crystal & symmetry & system & theory & result \\
\hline
sulvanite-type Cu$_3$TaS$_4$ & - & - & r2SCAN with independent particles and HSE06's gap & ε$_∞$ (IPA) 6.07; V-number 11.7; polarization anisotropy of the absorption onset 0.00 eV; maximum theoretical power conversion efficiency (PCE) of a solar absorber layer 500 nm thick 1.2 %; linear absorption coefficient at a wavelength of 589 nm 0.00 per μm \\
cubic ScNbOs$_2$ & Fm-3m, cubic & wavelength: 633, thickness: 10 & r2SCAN & chroma C* 4; solar absorptance α$_s$ (flat surface) 45 %; daylight transmittance at a film thickness of 10 nm 11 %; photon-energy span of the hyperbolic band 0.00 eV; reflectivity difference ΔR between polarisations at λ = 633 nm 0 points \\